AlAgO2, slab cut parallel to the (100) plane, roughly 11 Å in thickness, outermost Ag sites occupied by Au | HSE12+SOC | computed bandgap: 3.24 eV
Bi2SnAu2 [P2_1/m] | OFR2 (remark: doubtful) | density of electronic states g(E) within roughly 0.2 eV on either side of the Fermi level: 0.369 states/eV per atom
Ga5AlPAs2Sb3 [Cm] | r2SCAN | orientationally averaged effective hole mass (harmonic average): 0.105 m_0 | Ga6PAs2Sb3–Al6PAs2Sb3 mixing energy (Cm endmembers as reference): 11.24 meV per atom
Al5InSc6 [C2/m], Cd-for-Al substitution (site 3 of 3), on 1 of 10 sublattice sites | SCAN | density of electronic states g(E) within roughly 0.4 eV on either side of the Fermi level: 0.516 states/eV per atom